Task: estimate the DD-PBE0 on HSE06 geometries result for Ag on Ge's site in rutile GeO2 [P42/mnm] (charge -1, spin 1, about D2h symmetry, nucleus: Ge with 6 O at 1.82 to 1.92 Å, 3.46 Å from the atom with the most spin, mean of 4 alike) (remark: the isotropic part lacks core polarization).
Answer: isotropic hyperfine coupling A_iso of the ⁷³Ge nucleus -0.83 MHz and ⁷³Ge axial hyperfine parameter b (defined by A∥ = a + 2b) -0.19 MHz

Q: What does PBEsol on HSE06 geometries give for Cr replacing Ga in zinc-blende GaP (charge -2, spin 5/2, about Td symmetry, nucleus: Ga with 4 P at 2.31 to 2.38 Å, 3.83 Å from the atom with the most spin, mean of 12 alike) (remark: the isotropic part lacks core polarization)?
A: The A_iso(⁶⁹Ga) is 40.4 MHz and the axial hyperfine coupling constant b of ⁶⁹Ga (with A∥ = a + 2b) is 0.56 MHz.

Task: estimate the HSE06 hybrid DFT result for an O vacancy with 2 N in place of 2 O beside it near the interface of orthorhombic Hf0.5Zr0.5O2(100) on amorphous SiO2 (located 0.7 Å inside the orthorhombic Hf0.5Zr0.5O2 layer from interface 1) (remark: one site in one model; a metastable level; includes a wider rearrangement of the stack; this method missed its lab check).
Answer: thermodynamic transition level (+1/0) with respect to the valence band maximum of orthorhombic Hf0.5Zr0.5O2 2.39 eV

Q: What does RPBE//r2SCAN+rVV10 give for the reaction H2O → OH* + H* (dissociative adsorption) on Ge(100)-p(2×2) with tilted dimers and no adsorbates (1.28 nm² surface cell) (remark: not checked against measurements)?
A: The E_ads before reaction (negative = bound) is -0.19 eV, the reaction energy from separated reactants to product is -0.44 eV and the reaction energy ΔE, separated reactants → product, at the most favorable site found is -0.63 eV.

Q: What does rev-vdW-DF2 give for Al(Me-amd)Cl adsorbed on Al/Cu-terminated θ-CuAl2(101) (Me-amd: N,N'-dimethylacetamidinate)?
A: The shortest adsorbate-to-substrate Al–Cu bond distance is 2.33 Å, the minimum Al(ads)-Al(surf) bond distance is 2.90 Å, the shortest adsorbate-to-substrate N–Al bond distance is 2.07 Å, the longest intra-adsorbate Al-N bond length is 2.05 Å, the longest intra-adsorbate C-N bond length is 1.48 Å and the Al–C bond length in the adsorbate is 2.45 Å.

Task: estimate the r2SCAN meta-GGA result for an In atom (bonded to 5 O; 3.08 Å from the defect) at interstitial H (charge -1; as a hydroxyl; nearest metals Zn at 2.5 Å, Zn at 2.5 Å, In at 2.6 Å, In at 2.9 Å and In at 3.1 Å) in amorphous oxide of In and Zn in the atomic ratio 1:1 (remark: such values missed their lab check, which had only other elements; a learned potential made the glass; it may ionize in a larger cell; metals trap two of the electrons, and in HSE06 such forms are almost never as stable as charge +1; includes a lasting rearrangement of the glass).
Answer: C_Q (e²qQ/h) of ¹¹⁵In 241 MHz and EFG tensor asymmetry 0.34

Q: What does r2SCAN meta-GGA give for an In atom (bonded to 5 O at 2.07 to 2.20 Å) in amorphous oxide of In and Ga in the atomic ratio 2:1 (pristine structure from quench run 6) (remark: such values missed their lab check, which had only other elements; a learned potential made the glass)?
A: The C_Q (e²qQ/h) of ¹¹⁵In is 231 MHz and the EFG tensor asymmetry is 0.57.

Task: estimate the r2SCAN with half a core hole result for an O atom (neighbours In at 2.14 Å (which has 5 O), In at 2.18 Å (6 O), In at 2.18 Å (6 O), In at 2.37 Å (6 O); 3.35 Å from the defect) at an O vacancy (charge +2; the missing O was bonded to 2 In and 1 Zn; nearest metals Zn at 2.1 Å, In at 2.5 Å, In at 2.5 Å, Zn at 2.6 Å and In at 3.4 Å) in amorphous oxide of In and Zn in the atomic ratio 5:1 (1 eV broadening, energies calibrated against the measured ZnO peak) (remark: not checked against measurements; a learned potential made the glass).
Answer: absolute height of the 1st of 3 peaks in the oxygen K-edge absorption spectrum 1.04 Mb, σ_peak (O K-edge, 2nd of 3 peaks) 0.89 Mb and oxygen K-edge X-ray absorption cross section at peak 3 of 3 0.40 Mb

Q: What does ωB97X-D3(BJ) give for gaseous Sc(SMe)3⁺ (doublet, rearranged, cation of: tris(methanethiolato)scandium)?
A: The zero point energy (ZPE) is 3.197 eV.

Task: estimate the RPBE result for P diffusion in the Cu bulk (remark: the same calculation in r2SCAN missed its lab check).
Answer: migration energy of the P–vacancy pair on Cu sites 0.51 eV and migration barrier of the P interstitial or interstitialcy 0.55 eV

Q: What does CCSD(T) with measured sublimation enthalpies and rev-vdW-DF2's formation energy of the solid give for Ni(CH2CHCH2)2(g) + 4 SiH2I2(g) → NiSi2(s) + 2 SiI4(g) + 2 CH3CHCH2(g) + 3 H2(g)?
A: The Δ_rH(298 K) is -2.96 eV.

Task: estimate the LAK ΔSCF on r2SCAN geometries result for an In atom (with a share of the trapped electrons; neighbours O at 2.07, 2.25, 2.27 and 2.30 Å; nearest metal In at 2.75 Å; 1.87 Å from the defect) at an O vacancy with one H 2.5 Å away (charge -1; as H on metal; the missing O was bonded to 3 In; the metals nearest to the vacant site are In at 1.6 Å, In at 1.9 Å, In at 2.2 Å, Ga at 3.2 Å and In at 3.5 Å) in amorphous oxide of In and Ga in the atomic ratio 1:1 (remark: not checked against measurements; a learned potential made the glass; metals trap two of the electrons, and in HSE06 such forms are almost never as stable as charge +1; without the cell's charged background, about 0.2 eV higher per unit of positive charge).
Answer: In 3d core-level binding energy shift relative to the In average in the defect-free film -0.07 eV

Q: What does PBEsol on rescaled r2SCAN geometries give for an added nitrogen atom in amorphous Ru37Ta37N26 (energetically preferred site at half saturation, equilibrated with an ideal N2 gas reservoir, averaged over cells) (remark: not checked against measurements; a learned potential made the glass)?
A: The log₁₀(P_gas/1 bar) at T = 25 °C is -37.7, the log₁₀(P_gas/1 bar) at T = 100 °C is -28.3 and the log₁₀(P_gas/1 bar) at T = 400 °C is -11.7.

Q: What does r2SCAN ΔSCF on HSE06 geometries give for a Hf atom (bonded to 5 O at 1.93 to 2.13 Å; 2.1 Å from the defect's centre; 1.5 Å into the amorphous HfO2 from the interface) at an O vacancy (charge 0; 0.5 Å into the amorphous In3GaZn2O8 from the interface) in a stack of amorphous In3GaZn2O8 capped with amorphous HfO2 (remark: atoms' shifts narrowly missed their lab check; one small model of the interface; the frozen core made Hf's shifts 21% too large in test molecules)?
A: The Hf 4f chemical shift from the average binding energy in the bulk-like region of the amorphous HfO2 in the absence of the defect is -0.22 eV.

Task: estimate the G0W0@r2SCAN + r2SCAN+rVV10 relaxation energies result for interstitial H in Al4Sb3As [P-43m] (an ordered alloy) (remark: a lower state may be missing; spin-orbit coupling matters here, and is left out; not converged with the cell's size; not checked against measurements).
Answer: (+1/−1) charge transition level above the VBM 0.68 eV

Task: estimate the r2SCAN+rVV10 result for Ti replacing Ge in triclinic Ge4S3Se [#2] (atomically ordered alloy, substitution at the 2i Wyckoff site, 3 neighbouring S atoms, average site–S distance 2.44 Å).
Answer: nearest-neighbor Ti-S distance (charge state -2) 2.47 Å and off-centre displacement of the Ti atom at charge -2 0.77 Å

Q: What does r2SCAN+rVV10//rev-vdW-DF2 give for NH3* decomposition to NH2* and H* on the (321) face of molybdenum carrying 1.8 acetylacetonate groups per square nanometer (1.67 nm² cell, acac: acetylacetonate) (remark: the same calculation in rev-vdW-DF2 missed its lab check on clean surfaces' barriers; the layer has a lower arrangement that the search missed; the clean surface's cell may differ in width)?
A: The transition-state destabilisation relative to the clean surface, both energies referenced to the gas (positive = less stable) is 0.02 eV.

Q: What does HSE06 hybrid DFT give for an O vacancy (charge +1; the missing O was bonded to 1 In and 2 Zn; nearest metals Zn at 1.7 Å, Zn at 2.2 Å, In at 2.2 Å, Zn at 2.8 Å and In at 3.2 Å) in amorphous In-Ga-Zn oxide (In:Ga:Zn = 1:1:2) (remark: not checked against measurements; a learned potential made the glass; it may ionize in a larger cell)?
A: The energy of charge state q minus the mean energy of states q−1 and q+1 (q is never stable when positive) is 0.48 eV.

Task: estimate the PBE0-D3(BJ)/SMD//B3LYP-D4 result for the cleavage of the Mo–O bond by aqueous HF2⁻ in the MoO2(OH)-OMoO2OH cluster model of MoO3 (microsolvated by 2 additional H2O, etchant at 1 M, associative route (new group binds the metal first), not the lowest identified) (remark: this method missed its lab check; the metal has fewer neighbors than in many solids, so may react far more easily than its film; the metal may hold too few waters; ωB97M-V's barriers on metals are below measured ones; forms with a further bridge, which can be much lower, were left out).
Answer: ΔG‡ at 25 °C (maximum rise in G from the reactants or any prior minimum) 27.9 kJ mol⁻¹

Task: estimate the DD-PBE0 on HSE06 geometries result for Co replacing Si in zinc-blende GeSi [#216] (an ordered alloy, charge -2, spin 3/2, about Td symmetry, nucleus: Co with 4 Ge at 2.36 Å, part of the defect and with the most spin) (remark: transition-metal guests' couplings missed their lab check; the orbital term is left out, and may be large).
Answer: isotropic hyperfine coupling constant of ⁵⁹Co -47.5 MHz and b(⁵⁹Co) (defined by A_∥ = a + 2b) 0.00 MHz

Q: What does RPBE//r2SCAN+rVV10 give for the etch step (*N)2(*NH)SiF + HF(g) → (*N)2SiF2···*NH2 (HF adding across the Si-N back bond (to *NH); biaxially strained by -2%) on β-Si3N4(0001) surface with 6.0 NH2 groups and 6.0 NH groups per nm² (1.44 nm² surface cell) (remark: not checked against measurements)?
A: The adsorption energy E_ads before reaction (negative = exothermic) is -0.38 eV.

Q: What does PBEsol on r2SCAN geometries give for one Ge atom inserted into a silicon-rich a-SiN:H network containing 13% hydrogen (charge +1, Fermi level at the gap centre, ⟨lowest-energy site⟩ averaged over the simulation cells) (remark: not checked against measurements; the glass is a bond-switching model; an electronic state is unsure)?
A: The E_sol (ref. bulk Ge) is 2.04 eV and the dissolution energy with respect to a free Ge atom is -2.11 eV.

Q: What does HISS + one-dimensional multiphonon theory with HSE06 coupling give for the Ga–vacancy complex (Ga_Al–V_Al) in wurtzite AlN (M_tot = 2 μ_B at q = -1, M_tot = 1 μ_B at q = -2) (remark: from an extrapolated curve; other routes probably dominate; such values missed their lab check badly, and real capture can be far faster)?
A: The direct NMP hole capture cross section, 300 K, charge state -2 is 7.2e-22 cm².

Task: estimate the r2SCAN molecular dynamics result for one impact of a neutral 75 eV Ar atom on bare W(110) surface (perpendicular incidence, nominal impact point 0.1 Å from the topmost W, incidence axis 0.10 Å from W in the top layer and 1.48 Å from W 2.1 Å below that layer, T_s = 0 K, depth zero at the host's topmost atom and increasing into the bulk) (remark: one trajectory, not a mean).
Answer: depth of the incident particle at 0.7 fs -4.27 Å, depth of the incident particle at 4.1 fs -3.62 Å, depth of the incident particle at 7.5 fs -2.97 Å, depth of the incident particle at 10.9 fs -2.32 Å, depth of the incident particle at 14.4 fs -1.67 Å and depth of the incident particle at 18.5 fs -1.17 Å

Q: What does r2SCAN+rVV10 give for gallium and lutetium co-doped AlN, rocksalt phase, at 8.33% and 8.33% of the cation sites, respectively (fully relaxed, single Al40Ga4Lu4N48 SQS) (remark: the same calculation in HSE06 missed its lab check)?
A: The theoretical VBM–CBM gap (counting any defect levels) is 3.68 eV.

Q: What does r2SCAN meta-GGA give for diffusion of the interstitial F in bulk tetragonal MoSi2 (remark: this method missed its lab check)?
A: The diffusion barrier is 0.47 eV.

Task: estimate the r2SCAN meta-GGA result for GaP (space group F-43m) doped with 7.7×10²⁰ cm⁻³ Mg occupying 3.12% of the Ga sublattice (non-SOC calculation, ordered array of neutral impurities, host at its undoped r2SCAN lattice constants) (remark: not checked against measurements).
Answer: relative band velocity at E_F (doped/undoped, with the dopant-array band-folding correction) 0.95, spectral weight of the unfolded band at the Fermi surface 93 %, Mg-derived fraction of the band at the Fermi level E_F 0.7 % and band weight on replaced host atom (undoped, at FS) 0.8 %

Task: estimate the rev-vdW-DF2 result for an ordered monolayer of the amine C6H7N (R-NH2 → RNH2*, R = phenyl) on bare monoclinic ZrO2(-111) (4.51 molecules per nm², 2 per cell).
Answer: mean number of adsorbate–substrate bonds 1 per molecule and mean bonding distance between nitrogen in the molecule and zirconium in the surface 2.49 Å

Q: What does r2SCAN meta-GGA give for a Zn atom (bonded to 3 O; to 4 O without the defect; 2.26 Å from the defect) at an O vacancy (charge +2; the missing O was bonded to 4 Zn; nearest metals Zn at 2.3 Å, Zn at 2.4 Å, Zn at 2.4 Å, Zn at 3.3 Å and Zn at 3.4 Å) in amorphous InGaZnO4 (remark: not checked against measurements; a learned potential made the glass; without the cell's charged background, about 0.2 eV higher per unit of positive charge; with the core hole its sign may differ)?
A: The initial-state Zn 1s core-level shift (CLS) from the mean Zn binding energy in the defect-free film is 0.95 eV and the initial-state contribution to the Zn 1s binding energy shift, referenced to the same atom with no defect present is 0.94 eV.

Q: What does r2SCAN meta-GGA give for a free-standing (110) slab, 0.62 nm thick, of cubic Al2Sc [#227] (5 atomic planes thick, aluminum outermost on each side) (remark: magnetic here, unlike the bulk, perhaps spuriously; functionals differ widely on its moments)?
A: The maximum magnetic moment per atomic site is 0.10 Bohr magnetons, the min. on-site moment μ_min (negative if antiparallel to μ_max) is 0.00 Bohr magnetons and the signed sum of atomic magnetic moments in the 14-atom cell is 0.40 Bohr magnetons.

Q: What does RPBE on rescaled rev-vdW-DF2 geometries give for P migration toward the surface in the Al-terminated γ-TiAl(110) slab (indices of the four-atom cell, 1.5 P atoms/nm², from its most stable site 2.15 to 5 Å deep to that up to 2.15 Å deep) (remark: not checked against measurements; metastable, as a structure with a displaced host atom lies over 1 eV lower; a whole plane shifted sideways, so it may depend on the slab's size; not the effective barrier, as the route passes a lower minimum that would trap the atom)?
A: The transition-state energy relative to the initial state, excluding zero-point energy is 1.47 eV.

Q: What does r2SCAN on HSE06 geometries give for the Fe–Zn complex (Fe_Ga–Zn_Ga) in wurtzite GaN [#186] (charge -1, spin 5/2, about Cs symmetry, nucleus: Ga with 4 N at 1.94 to 1.95 Å, 3.19 Å from the atom with the most spin) (remark: the isotropic part lacks core polarization; in a test radical the isotropic part was over 25% off the all-electron value)?
A: The A_iso(⁶⁹Ga) is 7.20 MHz and the axial hyperfine coupling constant b of ⁶⁹Ga (with A∥ = a + 2b) is 0.92 MHz.